hafnium disulfide (HfS2) in P-3m1, no. 164, (0001) cleavage, 1T stacking | r²SCAN+rVV10 (remark: this method missed its lab check; leaves out plastic flow and lattice trapping) | Griffith critical stress intensity factor K_Ic: 0.105 MPa m^0.5